Computed values

Crystal; Space group; Functional; Result
ZrTiNi2 intermetallic; R-3m, No. 166; r²SCAN; "PDOS(EF) of zirconium 4d orbitals per eV per atom of Zr 0.53; PDOS(EF) of titanium 3d orbitals per eV per atom of Ti 0.84; PDOS(EF) of nickel 3d orbitals per eV per atom of Ni 0.25"
Mg3Ag6Ga intermetallic; P21/m, No. 11; r²SCAN; "PDOS(EF) of silver 4d orbitals per eV per atom of Ag 0.034; PDOS(EF) of gallium 4s orbitals per eV per atom of Ga 0.13; PDOS(EF) of gallium 4p orbitals per eV per atom of Ga 0.42"
AuC2SY4; P-6m2, No. 187; r²SCAN; "PDOS(EF) of yttrium 4d orbitals per eV per atom of Y 0.61; PDOS(EF) of gold 5d orbitals per eV per atom of Au 0.042; PDOS(EF) of carbon 2p orbitals per eV per atom of C 0.068; PDOS(EF) of sulfur 3p orbitals per eV per atom of S 0.029"
hafnium manganese germanide (Hf2MnGe2); C2/m, No. 12; r²SCAN; "PDOS(EF) of hafnium 5d orbitals per eV per atom of Hf 0.44; PDOS(EF) of manganese 3d orbitals per eV per atom of Mn 0.51; PDOS(EF) of germanium 4s orbitals per eV per atom of Ge 0.007; PDOS(EF) of germanium 4p orbitals per eV per atom of Ge 0.078"
rubidium lithium cadmium fluoride (Rb3LiCd2F9); P-3m1, No. 164; r²SCAN; "PDOS(EF) of cadmium 4d orbitals per eV per atom of Cd 0.29; PDOS(EF) of fluorine 2p orbitals per eV per atom of F 0.25"
Sc4ZnGaAl2; R-3m; r²SCAN; "PDOS(EF) of scandium 3d orbitals per eV per atom of Sc 0.66; PDOS(EF) of zinc 3d orbitals per eV per atom of Zn 0.012; PDOS(EF) of gallium 4s orbitals per eV per atom of Ga 0.019; PDOS(EF) of gallium 4p orbitals per eV per atom of Ga 0.16; PDOS(EF) of aluminum 3p orbitals per eV per atom of Al 0.12"
IrPdAl2 intermetallic; P4/mmm, No. 123; r²SCAN; "PDOS(EF) of iridium 5d orbitals per eV per atom of Ir 0.16; PDOS(EF) of palladium 4d orbitals per eV per atom of Pd 0.17; PDOS(EF) of aluminum 3p orbitals per eV per atom of Al 0.17"
lanthanum rhodium palladium phosphide (LaRhPdP2); P4/nmm, No. 129; r²SCAN; "PDOS(EF) of lanthanum 5d orbitals per eV per atom of La 0.32; PDOS(EF) of lanthanum 4f orbitals per eV per atom of La 0.084; PDOS(EF) of rhodium 4d orbitals per eV per atom of Rh 0.29; PDOS(EF) of palladium 4d orbitals per eV per atom of Pd 0.35; PDOS(EF) of phosphorus 3p orbitals per eV per atom of P 0.29"
scandium indium carbide (Sc2InC); R-3m, No. 166; r²SCAN; "PDOS(EF) of scandium 3d orbitals per eV per atom of Sc 0.24; PDOS(EF) of indium 5s orbitals per eV per atom of In 0.066; PDOS(EF) of indium 5p orbitals per eV per atom of In 0.46; PDOS(EF) of carbon 2p orbitals per eV per atom of C 0.034"
Pd9Cu2In; P4/mmm; r²SCAN; "PDOS(EF) of palladium 4d orbitals per eV per atom of Pd 1.02; PDOS(EF) of copper 3d orbitals per eV per atom of Cu 0.15; PDOS(EF) of indium 5s orbitals per eV per atom of In 0.13; PDOS(EF) of indium 5p orbitals per eV per atom of In 0.18"
body-centered cubic thallium; -; r²SCAN; "PDOS(EF) of thallium 6s orbitals per eV per atom of Tl 0.095; PDOS(EF) of thallium 6p orbitals per eV per atom of Tl 0.34"
Y2Cu3Ga4Al intermetallic; P-4m2, No. 115; r²SCAN; "PDOS(EF) of yttrium 4d orbitals per eV per atom of Y 0.59; PDOS(EF) of copper 3d orbitals per eV per atom of Cu 0.10; PDOS(EF) of gallium 4s orbitals per eV per atom of Ga 0.028; PDOS(EF) of gallium 4p orbitals per eV per atom of Ga 0.30; PDOS(EF) of aluminum 3p orbitals per eV per atom of Al 0.15"
Pt6Cu3Al intermetallic; P21/m, No. 11; r²SCAN; "PDOS(EF) of platinum 5d orbitals per eV per atom of Pt 0.69; PDOS(EF) of copper 3d orbitals per eV per atom of Cu 0.29; PDOS(EF) of aluminum 3p orbitals per eV per atom of Al 0.14"
strontium nickel iridium arsenide (SrNiIrAs2); I-4m2, No. 119; r²SCAN; "PDOS(EF) of strontium 4d orbitals per eV per atom of Sr 0.45; PDOS(EF) of nickel 3d orbitals per eV per atom of Ni 0.53; PDOS(EF) of iridium 5d orbitals per eV per atom of Ir 0.68; PDOS(EF) of arsenic 4s orbitals per eV per atom of As 0.038; PDOS(EF) of arsenic 4p orbitals per eV per atom of As 0.44"
Bi5Sb2O12; C2/m; r²SCAN; "PDOS(EF) of bismuth 6s orbitals per eV per atom of Bi 0.003; PDOS(EF) of bismuth 6p orbitals per eV per atom of Bi 0.10; PDOS(EF) of antimony 5s orbitals per eV per atom of Sb 0.16; PDOS(EF) of antimony 5p orbitals per eV per atom of Sb 0.009; PDOS(EF) of oxygen 2p orbitals per eV per atom of O 0.039"
TiIr; Cmcm; r²SCAN; "PDOS(EF) of titanium 3d orbitals per eV per atom of Ti 0.35; PDOS(EF) of iridium 5d orbitals per eV per atom of Ir 0.098"